DFT results

Within r2SCAN meta-GGA, Pd7ZnAs2Te2 [I4/mmm] is found to have a length of lattice vector a of 3.933 angstrom and a lattice constant c of 29.25 angstrom.
Within DFT (PBEsol), orthorhombic Ti₂TaGe₆ [C222] is found to have a bulk modulus K of 142 GPa.
Within DFT (PBEsol), a neutral titanium-site vacancy (VTi) in tetragonal Zr₂TiNbN₄ [P4mm] (32-atom supercell) is found to have an electronic density of states near the Fermi level (within about 0.4 eV) of 0.365 states/eV per atom.
Within r2SCAN meta-GGA, cadmium incorporated on the aluminum sublattice (CdAl) in monoclinic ordered Ga₀.₇₅Al₀.₂₅Sb [Pm] (substituted fraction x = 1/4) is found to have a substitutional energy of 0.76 eV.
Within HSE06 hybrid DFT, lithium incorporated on the zinc sublattice (LiZn) in cubic ZnInSn [F4̄3m] (substituted fraction x = 1/8) is found to have a substitutional energy of -0.70 eV.
the (100) monoclinic La₃NOS₂ surface [C2/m] (t_film = 7.8 Å) was studied in vdW-DF, where its E_vac − E_CBM equals 2.37 eV.
A neutral iridium-on-indium antisite (IrIn) in cubic Ir₇In [Fm3̄m] (32-atom supercell) was studied in r2SCAN meta-GGA, where its electronic density of states near the Fermi level (within about 0.4 eV) equals 0.796 states/eV per atom.
tetragonal Pt₂AuCu₅ [I4/mmm] was studied in PET-OMAD-S (machine-learned potential), where its E_form equals -0.10 eV per atom.